Simulation summary

r²SCAN+D4 gives LiLuCl4 [P2/c] an average volume per atom of 23.6 Å3/atom. r2SCAN predicts that SrLiP [P-6m2, #187] has a highest Γ-point phonon frequency without LO–TO splitting of 426 1/cm, a position of the strongest IR band of 426 1/cm, a ratio of strongest-line to total infrared intensity (I_max/I_tot) of 37 %, a maximum IR mode intensity of 508 km/mol per formula unit and a volume-normalized sum of all IR mode intensities of 20.05 km/mol per Å³. r2SCAN predicts that OsMg3H8 [C2, #5] has a magnetization M of 0.00 μB/atom. r2SCAN gives SnMgP2Se6 [P-1, #2] a magnetization M of 0.00 μB/atom.